According to MS-B86bl, the (10-10) surface of MgScCu2 (P63/mmc) (3.8 Å film) has a theoretical energy band gap of 0.00 eV.